Computed values

## substitutional Ge at a lattice site 1.7 Å below the ferromagnetic Ni(100) surface
r2SCAN+rVV10 on rescaled rev-vdW-DF2 geometries results
remark: the same calculation in rev-vdW-DF2 missed its lab check on pure metals
Ge-on-Ni substitutional formation energy E_form with chemical potentials from the elemental solids (Ni ferromagnetic): -0.68 eV
segregation energy E_seg with respect to the same type of site at a depth of 5.2 Å (negative if this site is favoured): 0.15 eV

## Cl-terminated Si0.5Ge0.5(100)-(2×1) surface with one Cl per dimer atom, etch step (*Ge)(*GeCl)(*Si)SiCl + HCl(g) → (*GeCl)(*Si)SiCl2 + *GeH (HCl breaking the Si-Ge back bond), 1.22 nm² cell
RPBE//r2SCAN+rVV10 results
remark: r2SCAN+rVV10 missed its lab check on barriers; one random arrangement of the alloy
intrinsic activation energy (relative to the adsorbed reactant): 2.17 eV
ETS − E_separated reactants: 2.22 eV
reverse reaction barrier: 1.20 eV
overall activation energy, taken as the largest climb from any state to a later one: 2.22 eV

## SiH2I2 adsorbed on hydroxylated bixbyite Y2O3(111), with 3.1 bridging OH per nm², coverage 0.52 per nm², intact
r2SCAN+rVV10 results
remark: not checked against measurements; at best metastable, as a reacted form is lower in r2SCAN+rVV10
E_ads (negative for stable adsorption): -1.93 eV

## substitutional Y_Zr defect at the (010) 180° domain wall of Pca2_1 ZrO2, with the tetragonal pattern kept and the polar layers in register, charge -1, defect at (0, 0, 0) of the non-polar parent's cell, one defect per 54 Å² of wall, wall moving with oxygen staying in its cation tetrahedron
HSE06 on r2SCAN+rVV10 geometries results
remark: not checked against measurements
barrier to domain-wall motion in the defect-free reference, same wall area: 0.041 eV

## gas-phase ion-pair formation e⁻ + MoMeF5 → MoF5⁻ + CH3⁺ + e⁻
ωB97M-V//ωB97X-D3(BJ) results
remark: not checked against measurements
thermodynamic threshold energy at 0 K: 7.36 eV

## O-loss channel forming SiF3⁻ in DEA to gaseous SiF3O
ωB97M-V//ωB97X-D3(BJ) results
remark: not checked against measurements
thermodynamic threshold energy at 0 K: 2.47 eV

## reaction PbH3(g) + e⁻ → PbH2(g) + H⁻(g)
B2GP-PLYP-D3(BJ)//ωB97X-D3(BJ) results
remark: not checked against measurements
thermodynamic threshold energy at 0 K: 0.70 eV

## W(CO)6 adsorbate on the clean (111) surface of rhodium, coverage 1.01 per nm², reacted: split into WC4O4 (on Rh) and 2 × CO (on Rh), 2 W-C bonds opened
r2SCAN+rVV10 results
remark: this method missed its lab check; other products may be lower
reactive adsorption energy from the gas (negative if exothermic): -4.57 eV

## oxygen vacancy in 1:3:6 amorphous In-Ga-Zn oxide (In:Ga:Zn cation ratio), 154-atom sample no. 6
hybrid DFT (HSE06) results
remark: a learned potential made the glass; not checked against measurements; corrected for the glass's own relaxation
macroscopic migration barrier, highest saddle on the easiest long-range path minus deepest-site energy, q = +2: 1.33 eV

## am-HfO2 with a surface OH concentration of 6.7 per nm², Hf atom (bonded to 4 I, and to 2 O of the surface) of intact adsorbed HfI4, coverage 0.84 per nm²
r2SCAN ΔSCF on r2SCAN+rVV10 geometries results
remark: its lab check passed, but had no case like this; one small patch, and a learned potential made the glass; less sure for a transition metal in a compound
ΔEB(Hf 4f7/2) relative to the substrate line: 0.86 eV
initial-state contribution to the Hf 4f7/2 core-level shift relative to the substrate peak: 1.25 eV
relaxation contribution to the Hf 4f7/2 chemical shift with respect to the substrate peak: -0.39 eV

## SiH2CH3(ads) → SiHCH3(ads) + H(ads) on Si-terminated CoSi2(111)
harmonic transition-state theory on rev-vdW-DF2 results
remark: this method missed its lab check on barriers
log10 k_fwd (s⁻¹) at 200 °C: 11.3
log10 k_fwd (s⁻¹) at 300 °C: 11.4
log10 k_fwd (s⁻¹) at 400 °C: 11.6
log10 of the reverse rate coefficient in s⁻¹ per surface site at 300 °C, for unit coverages of the reacting species: 8.2

## breaking in water of the hafnium–oxygen bond of Hf(OH)3-OHf(OH)3, a cluster mimicking HfO2, by NH2OH binding through its own oxygen, 3 further explicit waters, etchant at 1 mol/L, a path on which the metal first binds the new group
r2SCAN-D4/SMD//B3LYP-D4 results
remark: this method missed its lab check; includes the metal's uptake of water; the metal may hold too few waters; forms with a further bridge, which can be much lower, were left out
free energy of the pre-reaction complex with respect to the isolated reactants at 25 °C: -92.1 kJ mol⁻¹
Gibbs energy of activation for TS1 measured from the separated reactants (Hf-O formation and H transfer, 25 °C): -44.9 kJ mol⁻¹
G_rel of the 1st intermediate (intact bond, new metal-bound group other than H2O, T = 25 °C, referenced to separated reactants): -84.8 kJ mol⁻¹
Gibbs free energy of the second transition state (H transfer) relative to the separated reactants at 25 °C: -76.6 kJ mol⁻¹
Gibbs free energy of the second intermediate (bond intact, new non-water ligand on the metal) relative to the separated reactants at 25 °C: -88.3 kJ mol⁻¹
TS3 free energy vs. free reactants (Hf-O bond rupture, 25 °C): -42.1 kJ mol⁻¹